First-principles data

Bi4Br3ISe4 in Pm, #6 was studied in rev-vdW-DF2, where its average electron effective mass equals 0.31 m_e.
AlGaN4ScY in Pm, #6 was studied in r2SCAN+D3(BJ), where its average electron effective mass equals 0.32 m_e.
Within PBE+D3, Sb4SeS3I4 in Pm is found to have an average electron effective mass of 0.37 m_e.
Within GGA-PBEsol, Cs2InAlBr4Cl2 in I4/mmm is found to have an average electron effective mass of 0.35 m_e.
Within RPBE, a 2D slab of Ga2SSe is found to have an average electron effective mass of 0.20 m_e.
Within r2SCAN+D3(BJ), Al6Ga2Te3Se5 in Pm (remark: doubtful) is found to have an average electron effective mass of 0.47 m_e.
GeN4Sn2 in Pm, #6 was studied in GGA-PBE, where its average electron effective mass equals 0.16 m_e.
Within GGA-PBEsol, CuGaSSe in Cc, #9 is found to have an average electron effective mass of 0.08 m_e.
Within LDA, a 2D slab of 2H-tungsten telluride in P63/mmc, #194 (4 layers) is found to have an average electron effective mass of 0.42 m_e.
A 2D slab of copper iodide in P3m1, #156 (1 layer) was studied in PBE+D3(BJ)+SOC, where its average electron effective mass equals 0.39 m_e.
Within GGA-PBEsol, Al4As2Ga3InP6 in Cm, #8 is found to have an average electron effective mass of 0.20 m_e.
Within GLLB-SC, Cd2MgTe4Zn in I-4, #82 is found to have an average electron effective mass of 0.12 m_e.
Within PBEsol+D3, a sheet of brucite MgH2O2 in P-3m1 (3 layers) (remark: doubtful) is found to have an average electron effective mass of 0.57 m_e.
Within r2SCAN+D4, diphosphorus trisulfide in C2/m, #12 (remark: doubtful: the gap is so narrow that the bands may be inverted) is found to have an average electron effective mass of 0.35 m_e.
A 2D slab of antimony(III) telluride in Pnma, #62 (1 layer) was studied in LDA, where its average electron effective mass equals 0.12 m_e.
SSb4Se3Te2 in Cm, #8 was studied in LDA (remark: doubtful), where its average electron effective mass equals 0.53 m_e.